Simulation summary

Compound & Case & Method & Remark & Result \\
\hline
densified a-SiO$_2$ & one Kr atom & rev-vdW-DF2 on r2SCAN+rVV10 geometries & not checked against measurements; the glass is a bond-switching model & median lowest-site insertion energy E$_{ins}$ (5 cells, free-gas reference, negative = bound) 0.35 eV \\
Si$_{27}$C$_{18}$O$_{45}$H$_{54}$ model of porous organosilicate glass (SiCOH) with two methyls for every three silicon atoms & one Cl2 molecule & r2SCAN on r2SCAN+rVV10 geometries & not checked against measurements; the glass is a bond-switching model; for the intact gas, which may also react with the glass & median lowest-site insertion energy E$_{ins}$ (5 cells, free-gas reference, negative = bound) -0.20 eV \\
hydrogenated amorphous SiCN with 39 atomic percent hydrogen (simulated as Si$_{36}$N$_{22}$C$_{28}$H$_{54}$) & one NO molecule & r2SCAN on r2SCAN+rVV10 geometries & not checked against measurements; the glass is a bond-switching model; the search can miss sites where the gas takes an electron or reacts & median lowest-site insertion energy E$_{ins}$ (5 cells, free-gas reference, negative = bound) -0.12 eV \\
fluorosilicate glass (SiOF) with 7% F (modelled as Si36F8O68) & one HF molecule & r2SCAN on r2SCAN+rVV10 geometries & not checked against measurements; the glass is a bond-switching model & median lowest-site insertion energy E$_{ins}$ (5 cells, free-gas reference, negative = bound) -0.34 eV \\
SiOCN (amorphous, 11 at% H, model formula Si$_{40}$O$_{40}$N$_{18}$C$_{10}$H$_{14}$) & one H2 molecule & rev-vdW-DF2 on r2SCAN+rVV10 geometries & not checked against measurements; the glass is a bond-switching model & median lowest-site insertion energy E$_{ins}$ (5 cells, free-gas reference, negative = bound) -0.15 eV \\
amorphous-phase Si$_2$N$_2$O & one Kr atom & PBE0-D3(BJ) on r2SCAN+rVV10 geometries & not checked against measurements; a learned potential made the glass; in some cells counted from a lower form of the glass & median lowest-site insertion energy E$_{ins}$ (5 cells, free-gas reference, negative = bound) 0.52 eV \\
amorphous BN with sp² bonding & one Ne atom & r2SCAN+rVV10 & not checked against measurements; the glass is a bond-switching model; in some cells counted from a lower form of the glass & median lowest-site insertion energy E$_{ins}$ (5 cells, free-gas reference, negative = bound) -0.18 eV; ZPE-corrected solution energy at the most stable site (relative to the free gas, negative if bound, median of 5 cells) -0.17 eV \\
amorphous-phase TiO$_2$ & one Ne atom & r2SCAN+rVV10 & not checked against measurements; a learned potential made the glass & median lowest-site insertion energy E$_{ins}$ (5 cells, free-gas reference, negative = bound) 0.16 eV; ZPE-corrected solution energy at the most stable site (relative to the free gas, negative if bound, median of 5 cells) 0.19 eV \\